## Ta2RuSi2 (space group C2/m, monoclinic)
HSE06 results
remark: doubtful: it includes the strain energy of another functional's geometry
E_f: -0.7 eV/atom

## Zr4Se2TeS5 (space group Cm)
vdW-DF-cx results
remark: doubtful: it includes the strain energy of another functional's geometry
E_f: -1.6 eV/atom

## CaRhBi (space group Pnma, orthorhombic)
PET-OMat-S (machine-learned potential) results
E_f: -0.5 eV/atom

## BaMgAu2Zn (space group I-4m2, tetragonal)
PBEsol results
E_f: -0.5 eV/atom

## Ca4Ag2AuBi (space group R-3m)
r2SCAN+D3(BJ) results
remark: doubtful: it includes the strain energy of another functional's geometry
E_f: -0.6 eV/atom

## Sr2P (space group Fd-3m)
MS-B86bl results
remark: doubtful: it includes the strain energy of another functional's geometry
E_f: -0.9 eV/atom

## CuHgInTe3 (space group Cm, monoclinic)
PBEsol results
E_f: -0.2 eV/atom

## Al7P4SbAs2 (space group P1)
PBEsol results
E_f: -0.4 eV/atom

## La3PdGa3Ge2 (space group P-62m, hexagonal)
r²SCAN results
E_f: -0.8 eV/atom

## HfTaFe4 (space group F-43m, cubic)
MS-PBEl results
remark: doubtful: it includes the strain energy of another functional's geometry
E_f: -0.2 eV/atom

## Co8P8Te5Se3 (space group P1, triclinic)
SOGGA results
E_f: -0.5 eV/atom

## monoclinic LaTaO4
rMS-RPBEl results
remark: doubtful: it includes the strain energy of another functional's geometry
E_f: -3.1 eV/atom

## BaMg2 (space group P63/mmc, hexagonal)
PET-MAD-S 1.6 (machine-learned potential) results
E_f: -0.1 eV/atom
experiment: formation enthalpy -6.4 kJ/mol (Laves phase)

## Ag2CdGeSTe3 (space group Ama2)
LDA results
remark: doubtful: it includes the strain energy of another functional's geometry
E_f: -0.1 eV/atom

## Ba4Zn2In (space group R-3m, rhombohedral)
vdW-DF results
remark: doubtful: it includes the strain energy of another functional's geometry
E_f: -0.2 eV/atom

## MnIr5 (space group P2/m, monoclinic)
PET-OMat-S (machine-learned potential) results
E_f: -0.1 eV/atom